First-principles data

bixbyite Sc₂O₃, Sc-site Zr complexed with a H interstitial, defect charge 0, C1 point symmetry; RPBE at r2SCAN's lattice; d(H–Zr) at the defect (80-atom host supercell, 1 k-point): 2.019 Å